{"formula": "InCuFe2S4", "sg": "I-42m", "xc": "PBEsol", "D(E) averaged from about 0.2 eV below to about 0.2 eV above EF [states/eV per atom]": 0.869, "largest local spin magnetic moment μ_spin [μ_B]": 2.645}
{"formula": "CoNi2Sn", "sg": "P4/mmm", "xc": "TASK", "D(E) averaged from about 0.2 eV below to about 0.2 eV above EF [states/eV per atom]": 1.127, "average Fermi velocity [10⁵ m/s]": 2.276, "spin polarisation of the electronic states near the Fermi level [%]": -61.10, "largest local spin magnetic moment μ_spin [μ_B]": 1.694}
{"formula": "Co2 Sc1 Sn1", "sg": "Pm-3m", "xc": "r2SCAN", "remark": "doubtful", "ΔEf [eV atom⁻¹]": -0.21}
{"formula": "Al6 Co2 Cu3 Ni1", "sg": "Pm", "case": "+1.5% uniaxial strain along [001]", "xc": "r2SCAN", "lattice parameter along the a axis [angstrom]": 6.524, "b-axis lattice constant [angstrom]": 2.829, "lattice parameter c [angstrom]": 8.354, "ρ [g cm⁻³]": 6.004, "average nearest-neighbor distance [angstrom]": 2.473, "minimum distance from Co to its nearest neighbors [angstrom]": 2.428}
{"formula": "Fe2Co3Pd4", "sg": "C2/m", "xc": "PBEsol", "average volume per atom [Å³/atom]": 12.7}
{"formula": "Fe4 Ni1 Pd3", "sg": "I4/mmm", "xc": "SevenNet-l3i5 (machine-learned potential)", "ΔEf [eV atom⁻¹]": -0.09}
{"formula": "CoRuNi4Zn2C2", "sg": "I4/mmm", "xc": "WC", "D(E) averaged from about 0.2 eV below to about 0.2 eV above EF [states/eV per atom]": 0.537}
{"formula": "Cl6 K1 Na1 Sr2", "sg": "R3", "case": "+2.25% uniaxial strain along [11-20], other dimensions held", "xc": "PBEsol", "average electron effective mass [m_e]": 0.43}
{"formula": "O3 Sn1 Zr1", "sg": "Amm2", "xc": "DD-r2SCANH", "computed electronic band gap [eV]": 3.36}
{"formula": "Se1 Y1", "sg": "F-43m", "xc": "LDA", "ΔEf [eV atom⁻¹]": -1.40}
{"formula": "Au9 In1 Sn2", "sg": "P-6m2", "xc": "LDA", "D(E) averaged from about 0.4 eV below to about 0.4 eV above EF [states/eV per atom]": 0.320}
{"formula": "Ni1 Sc1", "sg": "Pm-3m", "xc": "r2SCAN", "bulk elastic modulus [GPa]": 117}